DFT results

[transition-state theory on r²SCAN+rVV10] Cu (111), bare, reaction Ru(EtCp)2 → Ru(EtCp)* + EtCp* (Ru(EtCp)2 = bis(ethylcyclopentadienyl)ruthenium) at a full inhibitor layer of butyltrihydroxysilane (bound by Si(nBu)(OH)3 → SiC4H11O3* + ½ H2; 5.4 per nm²), less one molecule per cell,, 1.48 nm² slab cell, gas phase at 10 Pa (remark: not checked against measurements; a surface atom is drawn up, over an unknown barrier; from a constrained structure, not a true saddle; the inhibitors move aside, over an unknown barrier; the reference layer relaxed to a lower form; with estimated vibrations): log10 of the forward prefactor in s⁻¹ at 250 °C, with the adsorbed state as the initial state = 13.9, log10[k(250 °C)/s⁻¹] for the adsorbed precursor state reacting = -25.1
[transition-state theory on r²SCAN+rVV10] amorphous HfO2 with 6.7 OH per nm², reaction [C2H5O]* + Hf(MeCp)2Me(OMe) → Me* + [C2H5O]Hf(MeCp)2(OMe) (Hf(MeCp)2Me(OMe) = methoxo(methyl)bis(methylcyclopentadienyl)hafnium) at a full inhibitor layer of ethanol (bound by EtOH + OH* → C2H5O* + H2O; 5.9 per nm²), 1.19 nm² cell, gas at 10 Pa (remark: not checked against measurements; a higher saddle may lie on the way; one patch of a glass that a learned potential made; with estimated vibrations): log10 of the forward prefactor in s⁻¹ at 250 °C, with the adsorbed state as the initial state = 10.8, log10[k(250 °C)/s⁻¹] for the adsorbed precursor state reacting = -23.5
[transition-state theory on r²SCAN+rVV10] (0001) surface of ruthenium with all fcc hollow sites occupied by hydrogen atoms, reaction RuCp2 → Ru(C5H5)* + C5H5* (RuCp2 = bis(cyclopentadienyl)ruthenium), 1.01 nm² slab cell, gas phase at 10 Pa (remark: this method missed its lab check on sticking probabilities; another reaction may be faster; the saddle covers only part of the step; the saddle may be that of another motion; with estimated vibrations): log10 of the forward prefactor in s⁻¹ at 250 °C, with the adsorbed state as the initial state = 12.4, log10[k(250 °C)/s⁻¹] for the adsorbed precursor state reacting = -7.0
[transition-state theory on r²SCAN+rVV10] bare W(110), reaction [C4H9S]* + HfCp2Cl2 → Cl* + [C4H9S]Hf(C5H5)2Cl (HfCp2Cl2 = dichlorobis(cyclopentadienyl)hafnium) at a full inhibitor layer of butanethiol (bound by BuSH → C4H9S* + ½ H2; 6.1 per nm²), less one molecule per cell,, 1.48 nm² cell, gas at 10 Pa (remark: not checked against measurements; from a constrained structure, not a true saddle; the reference layer relaxed to a lower form; with estimated vibrations): log10 of the forward prefactor in s⁻¹ at 250 °C, with the adsorbed state as the initial state = 12.0, log10[k(250 °C)/s⁻¹] for the adsorbed precursor state reacting = -34.9
[transition-state theory on r²SCAN+rVV10] bare TiN(100), reaction NiCp2 → Ni(C5H5)* + C5H5* (NiCp2 = bis(cyclopentadienyl)nickel) at a full inhibitor layer of aniline (bound by aniline → C6H6N* + ½ H2; 4.5 per nm²), 1.78 nm² cell, gas at 10 Pa (remark: not checked against measurements; from a constrained structure, not a true saddle; its electronic state is in doubt; with estimated vibrations): log10 of the forward prefactor in s⁻¹ at 250 °C, with the adsorbed state as the initial state = 12.9, log10[k(250 °C)/s⁻¹] for the adsorbed precursor state reacting = -63.2